Calculated properties

compound  system  method  length of the new Ge-H bond in the product [Å]
Ge(111), with one H on each top Ge atom  etch step (*Ge)GeH(OH)2 + HF(g) → *GeH + GeHF(OH)2(g) (HF breaking the last Ge-Ge back bond), 1.25 nm² cell  r²SCAN+rVV10  1.54